First-principles data

PBEsol on r2SCAN geometries predicts that one impact of a neutral 25 eV Ar atom on fluorinated m-HfO2(-111) (18.3 F/nm²) (incident at 55° from the normal, on a line that passes 1.85 Å from F 1.2 Å above the top and 0.91 Å from F 0.9 Å above the top, slab at 0 K) (remark: not checked against measurements; one trajectory, not a mean) has a net energy change of the relaxed slab plus any departed species at rest, relative to the pristine slab and the free projectile of 0.57 eV.